1. a-In2O3, O atom (bonded to 3 In at 2.00 to 2.10 Å), defect-free, quenched sample 7: r2SCAN (remark: such values missed their lab check; a learned potential made the glass) quadrupole coupling C_Q of ¹⁷O 5.24 MHz, field-gradient asymmetry η 0.35
2. non-crystalline Ga-Zn oxide of metal composition Ga:Zn = 2:1, O atom (bonded to 2 Ga and 1 Zn at 1.84 to 1.98 Å), defect-free, quenched sample 4: HSE06 on r²SCAN geometries (remark: such values missed their lab check; a learned potential made the glass) quadrupole coupling C_Q of ¹⁷O -2.11 MHz
3. amorphous In-Ga oxide (In:Ga = 1:2), O atom (bonded to 2 In and 1 Ga at 1.87 to 2.15 Å), defect-free, quenched sample 8: r2SCAN (remark: such values missed their lab check; a learned potential made the glass) quadrupole coupling C_Q of ¹⁷O 5.00 MHz, field-gradient asymmetry η 0.55
4. non-crystalline Ga-Zn oxide of metal composition Ga:Zn = 5:1, O atom (bonded to 3 Ga; 2.71 Å from the defect) at an O vacancy holding one H (charge -1; as H on metal; the missing O was bonded to 3 Ga; nearest metals Ga at 1.8 Å, Ga at 1.8 Å, Ga at 1.9 Å, Zn at 3.6 Å and Ga at 3.6 Å): LAK on r²SCAN geometries (remark: such values missed their lab check; a learned potential made the glass; metals trap two of the electrons) quadrupole coupling C_Q of ¹⁷O 4.85 MHz